Calculated properties

Task: estimate the PBEsol result for rambergite (MnS) (at 3 GPa) (remark: not the ground state).
Answer: volume strain ε_V -6.505 %

Task: estimate the r2SCAN result for Ta2TiWCo8 [P-4m2] (at 6 GPa).
Answer: volume strain ε_V -2.527 %

Q: What does r2SCAN+D3(BJ) give for TiSn₃SSe₇ [P3m1, no. 156] (at 3 GPa)?
A: The volume strain ε_V is -7.444 %.

Task: estimate the r2SCAN result for Nb3Si5C8 [P3m1] (at 2 GPa).
Answer: volume strain ε_V -0.952 %

Q: What does r2SCAN give for In₃Ga₄P₃Sb₄ [R3m, no. 160] (at 6 GPa)?
A: The volume strain ε_V is -8.449 %.

Q: What does HSE06+D3 give for Sr₂SnI₆ (strontium tin iodide) [R3̄m, no. 166] (at 3 GPa)?
A: The volume strain ε_V is -16.12 %.

Q: What does r2SCAN+D3(BJ) give for alpha-SeO₂ (at 3 GPa)?
A: The volume strain ε_V is -7.655 %.

Task: estimate the PBEsol result for MgMnSe₂ (magnesium manganese selenide) [P4/mmm, no. 123] (at 10 GPa) (remark: not the ground state).
Answer: volume strain ε_V -12.23 %

Q: What does HSE06+D3 give for C₃H₁₂GaN [R3m, no. 160] (at 8 GPa)?
A: The volume strain ε_V is -27.35 %.

Task: estimate the r2SCAN result for ordered Tl₂Se₂.₅Te₀.₅ [I4/m, no. 87] (at 2 GPa).
Answer: volume strain ε_V -4.635 %

Q: What does r2SCAN give for the Ru-Co-Ir compound RuCoIr₆ [P4/mmm, no. 123] (at 5 GPa)?
A: The volume strain ε_V is -1.340 %.

Q: What does HSE06 give for CdS (cadmium sulfide) [R3m, no. 160] (at 6 GPa)?
A: The volume strain ε_V is -8.050 %.

Task: estimate the PBEsol result for Pb₄CdS₂Se₃ [R3m, no. 160] (at 2 GPa).
Answer: volume strain ε_V -3.069 %

Q: What does PBEsol give for Ni2AuZn [P4/mmm] (at 7.5 GPa)?
A: The volume strain ε_V is -3.620 %.

Q: What does HSE06+D3 give for SbN9 [R-3] (at 1 GPa) (remark: doubtful: two programs disagree under rev-vdW-DF2)?
A: The volume strain ε_V is -6.338 %.

Q: What does PBEsol give for HfZrSnSe₆ (hafnium zirconium tin selenide) [P3m1, no. 156] (at 0.5 GPa)?
A: The volume strain ε_V is -0.847 %.

Q: What does r2SCAN give for Cu₆Ge (copper germanide) [R3̄m, no. 166] (at 2 GPa)?
A: The volume strain ε_V is -1.287 %.

Task: estimate the HSE06 result for K₃Ag₃SbAs [R3m, no. 160] (at 6 GPa).
Answer: volume strain ε_V -16.43 %

Q: What does r2SCAN give for Ga₄AlN₂As₃ [R3m, no. 160] (at 5 GPa)?
A: The volume strain ε_V is -4.628 %.

Q: What does r2SCAN give for Zr5Ge3 [P63/mcm] (at 12 GPa)?
A: The volume strain ε_V is -7.654 %.

Task: estimate the r2SCAN result for Pt₂ZnGe₂ (platinum zinc germanide) [P3̄m1, no. 164] (at 4 GPa).
Answer: volume strain ε_V -2.664 %

Q: What does r2SCAN+D3(BJ) give for Bi₃Se₃O₂ [I4/mmm, no. 139] (at 4 GPa)?
A: The volume strain ε_V is -5.180 %.

Task: estimate the r2SCAN result for Au₅Ag₄Sb (gold silver antimonide) [P3m1, no. 156] (at 16 GPa).
Answer: volume strain ε_V -11.28 %

Q: What does r2SCAN give for the Ti-Mo-Co compound TiMoCo₆ [P6̄m2, no. 187] (at 4 GPa)?
A: The volume strain ε_V is -1.455 %.

Q: What does PBEsol give for Dy₂BiO₂ (dysprosium bismuth oxide) [I4/mmm, no. 139] (at 10 GPa)?
A: The volume strain ε_V is -11.89 %.

Task: estimate the HSE06 result for AgCuAl₂S₄ (silver copper aluminum sulfide) [I4̄2m, no. 121] (at 10 GPa).
Answer: volume strain ε_V -9.811 %

Task: estimate the r2SCAN+D3(BJ) result for 1T-Nb₂CS₂ [P3̄m1, no. 164] (at 0.5 GPa).
Answer: volume strain ε_V -0.739 %

Q: What does r2SCAN give for LaCuSb2O7Cl [P4/mmm] (at 6 GPa)?
A: The volume strain ε_V is -3.946 %.

Q: What does r2SCAN give for In₄Al₂N₃As₃ [P3m1, no. 156] (at 6 GPa)?
A: The volume strain ε_V is -5.884 %.

Task: estimate the HSE06 result for Al₅NPAs₃ [R3m, no. 160] (at 1.5 GPa).
Answer: volume strain ε_V -1.600 %

Q: What does r2SCAN give for MgIr2Ga2 [P4/mbm] (at 3 GPa)?
A: The volume strain ε_V is -1.571 %.

Task: estimate the r2SCAN+D3(BJ) result for C₅FeO₅ [C2/c, no. 15] (at 6 GPa).
Answer: volume strain ε_V -20.84 %